Calculated properties

SevenNet-l3i5 (machine-learned potential) run on Hg1 Pb6 S8 Zn1 [#10] finished: E_form = -0.47 eV/atom
GGA-PBE run on O6 Pb1 Sr2 Zr1 [#25] (remark: doubtful: it includes the strain energy of another functional's geometry) finished: E_form = -2.40 eV/atom
GGA-PBEsol run on corundum-type gallium oxide (remark: doubtful: it includes the strain energy of another functional's geometry) finished: E_form = -1.92 eV/atom; vs measured: Ga2O3 (C2/m): formation enthalpy -1089 kJ/mol (298.15 K)
GGA-PBEsol run on Mg4 S1 Se2 Te1 [#25] finished: E_form = -1.14 eV/atom
MACE-MPA-0 (machine-learned potential) run on Al2 Ga2 N3 P1 [#38], ordered Ama2 structure finished: E_form = -0.65 eV/atom
GGA-PBE run on Fe2Au3C [P4332] finished: E_form = 0.82 eV/atom
r2SCAN meta-GGA run on Nb1 Si8 W3 [#10] finished: E_form = -0.34 eV/atom
RPBE run on Co1 Fe2 Mn1 Ni8 [#12] (remark: doubtful: it includes the strain energy of another functional's geometry) finished: E_form = -0.10 eV/atom
GGA-PBEsol run on B4 Co3 Fe1 [#6] finished: E_form = -0.45 eV/atom
PET-MAD-S 1.6 (machine-learned potential) run on Ag2 Bi2 S1 Se3 [#44] finished: E_form = -0.29 eV/atom
LAK run on Ga1 Ru2 [#65] (remark: doubtful: it includes the strain energy of another functional's geometry) finished: E_form = 0.12 eV/atom
GGA-PBE run on InGaTe2 [I222] (remark: doubtful: it includes the strain energy of another functional's geometry) finished: E_form = -0.23 eV/atom
SevenNet-l3i5 (machine-learned potential) run on Al1 Cd4 Sr5 [#123] finished: E_form = -0.29 eV/atom
revPBE run on Al1 Ga2 Mn1 [#225] (remark: not the ground state; doubtful: it includes the strain energy of another functional's geometry) finished: E_form = 0.15 eV/atom
GGA-PBEsol run on Ga1 Ge1 In1 Se4 [#119] finished: E_form = -0.30 eV/atom
PET-OMat-S (machine-learned potential) run on H4 K1 N2 Tl1 [#6] finished: E_form = -0.23 eV/atom